Simulation summary

Formula & Symmetry & Case & Method & Remark & Result & experiment \\
\hline
ordered Sr0.5Ca1.5ZnWO6 & No. 1 & - & DFT-LDA & - & ΔH_f -2.85 eV/atom & - \\
(11-20) GaInO3 surface & No. 161 & t_film = 5.3 Å & DFT (r2SCAN) & - & electron affinity χ 5.16 eV & - \\
(001) bcc In surface & - & t_film = 17.1 Å & DFT (r2SCAN) & - & E_vac − E_F 3.82 eV & In (phase not stated): work function 4.12 eV (polycrystal or average over low-index faces) \\
(10-10) wurtzite BeO surface & No. 186 & t_film = 14.0 Å & DFT (PBEsol) & - & electron affinity χ 1.35 eV & BeO (P63mc): electron affinity 1.5 eV \\
Y3SeS2 & No. 71 & - & DFT (PBEsol) & - & calculated energy gap 0.00 eV & - \\
(010) Mg2Zn4S3Te3 surface & No. 8 & t_film = 12.4 Å & PBEsol+D3(BJ) & - & ionization potential 5.51 eV & - \\
FeRu3 & P63/mmc & (0001) surface, 6.2 Å film & RPBE & doubtful & N(E) within ~0.2 eV of E_F 1.143 states/eV per atom & - \\
YSc3In2P2N4 & No. 12 & - & DFT (PBEsol) & - & ΔH_f -0.94 eV/atom & - \\